{"formula": "Mg9Ca2Sr", "sg": "R-3m", "xc": "PBEsol+SOC", "mean density of states in a window of roughly ±0.4 eV centred on E_F [states/eV per atom]": 0.620}
{"formula": "Ir2Ru7Nb3", "sg": "P-4m2", "case": "V_Nb^× defect (next to 4 Ir and 8 Ru), 48-atom cell, from the pure elements", "xc": "DFT (PBEsol)", "defect formation enthalpy ΔH_f [eV]": 4.88}
{"formula": "Ag4Ge2S4TeSe", "sg": "Cm", "xc": "hybrid DFT (HSE06)", "theoretical band gap [eV]": 1.51}
{"formula": "Sn2ReMoS8", "sg": "P-6m2", "case": "Al_Sn defect, 12.5% Al", "xc": "DFT (LDA)", "mean density of states in a window of roughly ±0.4 eV centred on E_F [states/eV per atom]": 0.229}